First-principles data

crystal & symmetry & system & method & remark & result \\
\hline
In5Al7N7 & P3m1 & (0001) surface & r2SCAN meta-GGA & on the first side of (0001), next to In & r2SCAN H2(g) dissociative chemisorption barrier 1.39 eV; r2SCAN transition-state energy for H2 dissociation 1.39 eV; r2SCAN dissociative adsorption energy of H2 (adjacent fragments) 1.22 eV \\
Ba21OSe6S8F12 & P31m & (2-1-14) surface & the study of a molecule's splitting in DFT (r²SCAN, on a path from the gas that only a learned potential relaxed) & on the first side of (2−1−14) & r2SCAN H2(g) dissociative chemisorption barrier 0 eV \\